- monoclinic WTa4Te10 in #8, V_{Te}[0] defect (site 2 of 10), 45-atom host supercell: rev-vdW-DF2 density of states N(E) averaged over approximately E_F ± 0.4 eV 0.536 states/eV per atom
- monoclinic Cd3PbSe2Te2 in #8, Bi_{Te} defect (next to 4 Cd), substituted fraction x = 1/8: vdW-DF3-opt1 (remark: doubtful: it includes the strain energy of another functional's geometry) substitution energy E_sub 1.51 eV
- cubic Ba4O3 in #215: DFT-PBEsol Voigt–Reuss–Hill shear modulus 10.39 GPa, E_Hill 28.35 GPa, c11 43.99 GPa, c12 30.38 GPa, c44 13.79 GPa, VRH Poisson's ratio 0.365
- Ba2BiTaO6 in R-3, Se substituting for Ta, 1 in 4: DFT (r2SCAN) (remark: doubtful) net spin magnetisation per cell 0.111 μ_B, maximum spin magnetic moment on a single atom 0.032 μ_B
- tetragonal In8Au(1 0 0) slab in #139, d_slab = 19.6 Å: DFT-PBEsol calculated band gap 0.00 eV
- rhombohedral ScNa2O6I in #148: DFT (LDA) average electron effective mass 0.74 m_0
- A15 AlV3, Cr_{Al} defect, substituted fraction x = 1/8: DFT-PBEsol density of states N(E) averaged over approximately E_F ± 0.4 eV 1.346 states/eV per atom, net spin magnetisation per cell 0.000 μ_B, maximum spin magnetic moment on a single atom 0.000 μ_B
- cubic Ga8Mn8PdCo15 in #216: optB88-vdW density of states N(E) averaged over approximately E_F ± 0.4 eV 0.618 states/eV per atom, DOS spin polarization near E_F 61.30 %, maximum spin magnetic moment on a single atom 2.758 μ_B